Simulation summary

| Crystal | Symmetry | Case | measured | Method | Remark | Result |
|---|---|---|---|---|---|---|
| L10 VPt | - | ε_biax = +2% in the (001) plane | - | hybrid DFT (HSE06) | - | electronic density of states near the Fermi level (within about 0.2 eV) 0.451 states/eV per atom; mean Fermi speed 6.532 10⁵ m/s; E_strain 17.35 meV per atom; avg. in-plane stress (+ = tension) 9.957 GPa |
| intermetallic NbRu7 | Cmm2, #35 | - | - | PET-OMat-S (machine-learned potential) | - | atomic volume 14.3 Å³/atom |
| hafnium tantalum nickel silicide HfTaNi4Si4 | Cmmm, #65 | - | - | DFT (r2SCAN) | - | atomic volume 13.0 Å³/atom |
| Al4AsSb3 | P3m1, #156 | - | - | PET-OMat-S (machine-learned potential) | - | G_Hill 29.37 GPa; E_Hill 74.01 GPa; elastic stiffness coefficient c11 92.80 GPa; elastic stiffness coefficient c12 35.00 GPa; elastic stiffness coefficient c13 24.07 GPa; elastic stiffness coefficient c33 110.5 GPa |
| Sc2SnSi3O11 | P1, #1 | - | - | HSE06+D3(BJ) | - | lowest zone-centre optic mode frequency (negative when imaginary) 65.31 cm^-1 |
| Ti2S3Se | C2/m, #12 | - | - | r2SCAN+D3(BJ) | - | calculated density 3.783 g/cm³; average nearest-neighbor distance 2.422 Å; unit cell dimension a 13.06 Å; unit-cell edge length b 3.435 Å; c lattice constant 11.90 Å; lattice angle β of the conventional cell 117.0 ° |
| gold boride Au2B | Pnnm, #58 | in the Pt2B lattice | - | hybrid DFT (HSE06) | without LO-TO splitting | highest optical phonon frequency at Γ 578 cm^-1 |
| Ga5P4As | Imm2, #44 | - | GaP0.8As0.2 (alloy, F-43m): band gap = 2.06 eV (polycrystal, indirect, photovoltaic and luminescence) | r2SCAN+D3(BJ) | - | calculated VBM–CBM gap 1.68 eV |
| intermetallic IrAg5 | Cmmm, #65 | - | - | DFT-PBEsol | - | atomic volume 16.1 Å³/atom |
| Sn2GeSi9 | P3m1 | +2.4% uniaxial strain along [0001] | - | GFN1-xTB (tight binding) | - | atomic volume 23.8 Å³/atom |
| LiCdInSe3 | Cm | -1.2% biaxial strain in the (001) plane | - | MN15-L | - | calculated VBM–CBM gap 1.69 eV |
| Zr3TiN4O2 | Cm, #8 | - | - | r2SCANh | - | atomic volume 13.1 Å³/atom |